First-principles data

At the r²SCAN level, the (112) surface plane of Ti-Mo-Fe compound Ti₂MoFe₆ in I4₁/amd, tetragonal shows an E_surf of 2.68 J/m2.
According to r²SCAN, the (150) surface of Ga2O3 in Immm has an E_surf of 1.13 J/m2.
According to r2SCAN+rVV10, the (101̄0) surface plane of gallium tin antimonide GaSn₄Sb in P6₃mc, hexagonal has an E_surf of 0.64 J/m2.
According to r²SCAN, the (101̄2) surface plane of La-Ga-Al compound LaGaAl in P6/mmm, hexagonal has an E_surf of 1.00 J/m2.
At the r²SCAN level, the (101̄2) surface plane of B₂CTa₂ in P6̄m2, hexagonal shows an E_surf of 3.28 J/m2.
According to r2SCAN+U, the (001) surface plane of calcium zinc iron oxide CaZn₃Fe₈O₁₆ in I4̄2d, tetragonal has an E_surf of 1.09 J/m2.
According to r²SCAN, the (010) surface plane of zinc chromium nitride Zn₂CrN₃ in Cmc2₁, orthorhombic has an E_surf of 1.23 J/m2.
According to r²SCAN, the (103̄) surface plane of cobalt silicide CoSi in P2₁/c, monoclinic (spin-restricted) has an E_surf of 2.07 J/m2.
At the r²SCAN level, the (211) surface plane of platinum technetium oxide PtTcO₄ in I4₁md, tetragonal shows an E_surf of 1.46 J/m2.
According to r²SCAN, the (102) surface of V5Rh3 in P-4m2 has an E_surf of 2.71 J/m2.
According to r²SCAN, the (112̄1) surface plane of manganese cobalt silicide MnCoSi in P6̄2m, hexagonal has an E_surf of 1.75 J/m2.
According to r2SCAN+rVV10, the (101) surface plane of CdSe₂TeZn₂ in Cc, monoclinic has an E_surf of 0.45 J/m2.